Simulation summary

[r2SCAN] AlCu4 (P2_13): ρ = 7.66 g/cm3, energy relative to competing phases = 39 meV atom⁻¹, cohesive energy = 3.96 eV/atom, density of states at the Fermi energy = 0.26 per eV per atom